DFT results

Within r2SCAN shifted to the HSE06 gap, SnMn<sub>2</sub>Na<sub>2</sub>S<sub>6</sub> in C2/m, no. 12 is found to have a principal index of refraction at λ = 589 nm with vibration direction 32° from c of 2.18, an index of refraction at 589 nm along a principal axis tilted 51° from a of 2.65 and a b-axis refractive index at 589 nm of 3.17. Within r2SCAN+U+rVV10 shifted to the HSE06 gap, MoMnTeO<sub>6</sub> in P2<sub>1</sub>2<sub>1</sub>2, no. 18 is found to have an index of refraction along a at a wavelength of 589 nm of 2.30, a b-axis refractive index at 589 nm of 2.34 and a refractive index at 589 nm for light polarized along c of 2.14. Bi<sub>3</sub>Sr<sub>5</sub>N in I4/mcm, no. 140 was studied in r2SCAN+rVV10 shifted to the HSE06 gap, where its n<sub>o</sub>(589 nm) equals 3.61 and its refractive index at 589 nm for light polarized along c equals 3.32. Within r2SCAN+rVV10 shifted to the HSE06 gap, KCsGeTeS<sub>2</sub> in C2/m, no. 12 is found to have a b-axis refractive index at 589 nm of 2.02, a RI (589 nm, ⊥ bc plane) of 2.18 and a refractive index at 589 nm for light polarized along c of 2.36. MgCa<sub>2</sub>O<sub>2</sub>Br<sub>2</sub> in I4/mmm, no. 139 was studied in r2SCAN+rVV10 shifted to the HSE06 gap, where its n<sub>o</sub>(589 nm) equals 1.87 and its refractive index at 589 nm for light polarized along c equals 1.90. KBi(C<sub>2</sub>O<sub>4</sub>)<sub>2</sub>·5H<sub>2</sub>O in Fdd2, no. 43 was studied in r2SCAN+rVV10 shifted to the HSE06 gap, where its index of refraction along a at a wavelength of 589 nm equals 1.65, its b-axis refractive index at 589 nm equals 1.69 and its refractive index at 589 nm for light polarized along c equals 1.66. BiLiAs<sub>2</sub>O<sub>7</sub> in C2, no. 5 was studied in r2SCAN shifted to the HSE06 gap, where its principal index of refraction at λ = 589 nm with vibration direction 13° from c equals 1.94, its b-axis refractive index at 589 nm equals 1.96 and its index of refraction at 589 nm along a principal axis tilted 22° from a equals 1.98. Within r2SCAN+rVV10 shifted to the HSE06 gap, C12H22CaO14 in C2 is found to have an index of refraction at 589 nm along a principal axis tilted 24° from a of 1.55, a b-axis refractive index at 589 nm of 1.60 and a principal index of refraction at λ = 589 nm with vibration direction 13° from c of 1.65. Within r2SCAN+rVV10 shifted to the HSE06 gap, MnCuP<sub>2</sub>S<sub>6</sub> in C2, no. 5 is found to have a b-axis refractive index at 589 nm of 0.05, a refractive index nearly perpendicular to (100) at a wavelength of 589 nm of 1.03 and a principal index of refraction at λ = 589 nm with vibration direction 3° from c of 2.34. Within r2SCAN+rVV10 shifted to the HSE06 gap, C<sub>18</sub>H<sub>18</sub>O in P2<sub>1</sub>, no. 4 is found to have a principal index of refraction at λ = 589 nm with vibration direction 34° from c of 1.79, a b-axis refractive index at 589 nm of 1.84 and an index of refraction at 589 nm along a principal axis tilted 52° from a of 1.87. Within r2SCAN shifted to the HSE06 gap, IrP<sub>3</sub>O<sub>9</sub> in Cc, no. 9 is found to have a b-axis refractive index at 589 nm of 1.74, an index of refraction at 589 nm along a principal axis tilted 50° from a of 1.74 and a principal index of refraction at λ = 589 nm with vibration direction 13° from c of 1.78. Bi<sub>2</sub>AgS<sub>3</sub>Cl in P2<sub>1</sub>/m, no. 11 was studied in r2SCAN shifted to the HSE06 gap, where its index of refraction at 589 nm along a principal axis tilted 45° from a equals 3.42, its b-axis refractive index at 589 nm equals 3.84 and its principal index of refraction at λ = 589 nm with vibration direction 32° from c equals 4.08. LiBa4Mo2N7 in P2/c was studied in r2SCAN shifted to the HSE06 gap, where its principal index of refraction at λ = 589 nm with vibration direction 7° from c equals 2.55, its b-axis refractive index at 589 nm equals 2.62 and its refractive index nearly perpendicular to (100) at a wavelength of 589 nm equals 2.66. Within r2SCAN shifted to the HSE06 gap+SOC, BiAgGe<sub>2</sub>O<sub>6</sub> in C2/c, no. 15 is found to have a refractive index nearly perpendicular to (100) at a wavelength of 589 nm of 2.09, a principal index of refraction at λ = 589 nm with vibration direction 9° from c of 2.09 and a b-axis refractive index at 589 nm of 2.11. PuLi<sub>3</sub>S<sub>3</sub> in R-3, no. 148 was studied in r2SCAN shifted to the HSE06 gap, where its n<sub>o</sub>(589 nm) equals 2.24 and its refractive index at 589 nm for light polarized along c equals 2.18. Within r2SCAN+rVV10 shifted to the HSE06 gap, PaGaCl<sub>5</sub> in C2/c, no. 15 is found to have a principal index of refraction at λ = 589 nm with vibration direction 16° from c of 1.77, a b-axis refractive index at 589 nm of 1.82 and an index of refraction at 589 nm along a principal axis tilted 40° from a of 1.85.